Calculated properties

rev-vdW-DF2 predicts that SnSeS (space group #156) (4 + 4 superlattice) has a hole mass (harmonic mean over directions) of 0.583 m_e.